Computed values

According to PBEsol, In2Al2SbTe3 (Imm2, No. 44) has a density of states within about 0.4 eV of the Fermi level of 0.344 states/eV per atom.